Calculated properties

With HSEsol, we obtain for InZnRhO4 (Imma, #74) a hole mass (harmonic mean over directions) of 1.953 m_e, a shear modulus (Hill average) of 65.44 GPa, a Young's modulus (Hill average) of 175.9 GPa, a highest zone-centre vibration of the computed cell of 652.7 cm⁻¹, a Poisson's ratio (Hill average) of 0.344 and a longitudinal speed of sound in a polycrystal of 6.191 km/s.

Calculations on Ca6Te2Se3 (C2/m, #12) with mBJ yield a hole mass (harmonic mean over directions) of 1.748 m_e.

Calculations on Be2SnGeP4 (I-4, #82) with PBEsol yield a hole mass (harmonic mean over directions) of 0.239 m_e, a shear modulus (Hill average) of 57.07 GPa, a Young's modulus (Hill average) of 139.4 GPa, an elastic constant C11 of 138.8 GPa and an elastic constant C12 of 56.13 GPa.

Calculations on MgCd3SeTe3 (Amm2, #38) with LDA yield a hole mass (harmonic mean over directions) of 0.200 m_e, a shear modulus (Hill average) of 14.59 GPa, a Young's modulus (Hill average) of 39.61 GPa, a Poisson's ratio (Hill average) of 0.358, a longitudinal speed of sound in a polycrystal of 3.468 km/s and a transverse speed of sound in a polycrystal of 1.632 km/s.

Calculations on CsCd4P2As (P4/mmm, #123) with LDA (VWN) yield a hole mass (harmonic mean over directions) of 0.145 m_e.

With r²SCAN, we obtain for Ca2AlNbO6 (Fm-3m) (remark: doubtful) a hole mass (harmonic mean over directions) of 1.153 m_e.

With r²SCAN, we obtain for CsCdYF6 (P312, #149) (remark: doubtful) a hole mass (harmonic mean over directions) of 6.278 m_e.

With AM05, we obtain for KNa2CaH5 (Immm, #71) (remark: doubtful) a hole mass (harmonic mean over directions) of 1.488 m_e.

Calculations on CaCd2ZnTe4 (R3m, #160) with LDA yield a hole mass (harmonic mean over directions) of 0.355 m_e.

With r²SCAN, we obtain for NaScPb2O6 (R3, #146) (remark: doubtful) a hole mass (harmonic mean over directions) of 3.149 m_e.

With PBEsol, we obtain for Mg6ZrTe8 (Fm-3m, #225) (remark: doubtful: the gap is so narrow that the bands may be inverted) a hole mass (harmonic mean over directions) of 0.288 m_e.

With rev-vdW-DF2, we obtain for Ge5SSe2Te2 (I4mm, #107) a hole mass (harmonic mean over directions) of 0.096 m_e.